Simulation summary

According to MACE-MPA-0 (machine-learned potential), ZrPd2Al5 (I4/mmm) has a formation enthalpy of -0.70 eV atom⁻¹.
At the DFT-HSE06 level, the Cs2PbBrI3 (001) surface (Immm) (9.5 Å film) shows a surface energy γ of 0.06 J/m2.
According to DFT-HSE06, the V5MoMn4 (101) surface (P4/mmm) (11.3 Å film) (remark: doubtful: it includes the strain energy of another functional's geometry) has a surface energy γ of 3.69 J/m2.
According to v2-sregTM, a zinc dopant on a manganese site (site 2 of 3) in Mn4CrO8 (C2/m) (1 in 8) (remark: not the ground state) has an average DOS within approximately ±0.4 eV of the Fermi level of 0.216 states/eV per atom, a spin polarization near the Fermi level of -53.16 %, a total spin magnetic moment of the cell of 30.63 Bohr magnetons and a largest atomic spin magnetic moment of 4.344 Bohr magnetons.
According to DFT-HSE06, Ca substituting for Mg (4-fold site) in Mg5ZnGa2 (P63/mmc) (1 in 30) has an average DOS within approximately ±0.4 eV of the Fermi level of 0.242 states/eV per atom.
At the r²SCAN+D3(BJ) level, a neutral selenium-on-tantalum antisite in a sheet of tantalum diselenide (36-atom cell) shows an electron work function of 5.50 eV.
According to DFT-HSE06, the CuGe3As4 (010) surface (Pmn21) (13.3 Å film) has a calculated E_gap of 0.00 eV.
At the B1WC level, W3MoS6Se2 (P-6m2) shows a calculated maximum bandgap in the neighbourhood of the Fermi energy of 0.981 eV and a calculated HOMO-LUMO energy gap ΔEHL of 0.981 eV.
According to DFT-PBEsol, VW4Si10 (Fmmm) has a calculated E_gap of 0.00 eV.
According to DFT-PBEsol, the KLi2As (100) surface (Pmmn) (8.9 Å film) has a CBM depth below vacuum of 2.68 eV.
At the DFT-PBEsol level, the AgIn4 (100) surface (I4/m) (10.3 Å film) (remark: doubtful) shows an average DOS within approximately ±0.2 eV of the Fermi level of 0.369 states/eV per atom.
According to DFT-r2SCAN, the IrPd3 (100) surface (I4/mmm) (3.9 Å film) has a surface energy γ of 1.92 J/m2.
According to HISS, the (010) surface of Na2CN2 (C2/m) (4.9 Å film) has a calculated E_gap of 4.24 eV.
According to DFT-r2SCAN, a selenium dopant on a sulfur site in lanthanum fluorosulfide (Pnma) (12.5% Se) has a calculated maximum bandgap in the neighbourhood of the Fermi energy of 3.343 eV and a calculated HOMO-LUMO energy gap ΔEHL of 3.343 eV. Experimentally, undoped LaSF (tetragonal, PbFCl type, P4/nmm) has an optical gap of 3.0 eV (diffuse reflectance).
According to DFT-r2SCAN, a lithium dopant on a copper site in CuAuSn (I4/mmm) (1 in 10) has a cell length a of 4.116 angstrom, a length of lattice vector c of 12.83 angstrom, a doped-site bond distance d_avg, averaged over the 12 nearest neighbours of 2.815 angstrom and a lattice volume change on a per-atom basis of 0.162 %.
At the HSE12s level, the Co3Zn (11-20) surface (P-6m2) (5.0 Å film) (remark: doubtful: it includes the strain energy of another functional's geometry) shows a surface energy γ of 1.04 J/m2.
According to DFT-HSE06, a hafnium dopant on a strontium site in BaSrRhGe (R3m) (1 in 7) has an average DOS within approximately ±0.4 eV of the Fermi level of 0.717 states/eV per atom.
At the SCAN+rVV10 level, Mg2Zr2Ti (I4/mmm) (remark: doubtful: it includes the strain energy of another functional's geometry) shows a formation enthalpy of -0.02 eV atom⁻¹.
According to HISS, TiCoPtAl (R3m) has a calculated maximum bandgap in the neighbourhood of the Fermi energy of 0.620 eV, a calculated HOMO-LUMO energy gap ΔEHL of 0.620 eV and a largest atomic spin magnetic moment of 1.866 Bohr magnetons.
According to DFT-HSE06, an aluminum dopant on a copper site in distrontium cuprate (Immm) (1 in 5) has a substitution energy of -4.09 eV.
According to DFT-PBEsol, the NbWMo3 (110) surface (I4mm) (6.7 Å film) has an average DOS within approximately ±0.2 eV of the Fermi level of 1.034 states/eV per atom.
According to DFT-PBEsol, the LuPb2 (101) surface (I4/mmm) (3.6 Å film) has an average DOS within approximately ±0.2 eV of the Fermi level of 0.724 states/eV per atom.
According to HISS, the (11-20) surface of ZnAlAsS (R3m) (5.9 Å film) has a CBM depth below vacuum of 4.15 eV.
At the vdW-DF level, Ni4CuSn (C2/m) shows an average DOS within approximately ±0.2 eV of the Fermi level of 0.834 states/eV per atom.
At the DFT-r2SCAN level, lutetium niobate (I41/amd) (remark: doubtful: two programs disagree under PBEsol) shows a formation enthalpy of -3.35 eV atom⁻¹.
At the DFT-r2SCAN level, the (100) surface of CePdAl3 (I4mm) (6.4 Å film) shows an average nearest-neighbor distance of 2.609 angstrom, a vertical distance between the film's topmost and bottommost nuclei of 4.434 angstrom and a closest atom–atom distance of 2.392 angstrom.
According to PET-OMat-S (machine-learned potential), MgLaNi2Ga2 (P-3m1) (remark: without LO-TO splitting) has a highest-frequency Γ mode without LO–TO splitting of 293 1/cm.
According to HISS, the (010) surface of YScInN3 (Pmmn) (11.8 Å film) has an IP of 4.56 eV.
At the DFT-r2SCAN level, the TiW2NbO8 (010) surface (Imm2) (3.4 Å film) shows an electron work function of 5.21 eV.
At the DFT-PBEsol level, Cd3O2S (Cc) shows a minimum optical phonon frequency ω_min at the Γ point (imaginary modes negative) of 39.98 1/cm.
At the WC level, the lead dioxide (100) surface (Pnma) (16.3 Å film) shows a surface energy γ of 0.60 J/m2.
According to v2-sregTM, a (100) film of YPd2Si2 (about 8 Å thick, with Au for the outermost Pd) (remark: doubtful) has an average DOS within approximately ±0.2 eV of the Fermi level of 0.484 states/eV per atom.